DFT results

PBEsol gives CoSbS (P2$_1$/c, monoclinic) an energy of formation of -0.46 eV per atom.

PBEsol predicts that O substituting for F (next to 1 Na and 2 Y) in NaLiY2F8 (Cmcm) (1 in 16) has a net spin moment of the cell of 1 μB and a largest spin moment on one atom of 0.774 μB.

PBEsol predicts that a neutral Sc vacancy in Sc2HfIn3 (P4/mmm) (24-atom cell, from the pure elements) has a defect formation energy of 1.44 eV.

HSEsol+SOC gives a (100)-cut slab of HfTi$_2$O (thickness ≈ 9 Å, indices referred to the ordered cell) a density of states within about 0.2 eV of the Fermi level of 0.383 states/eV per atom.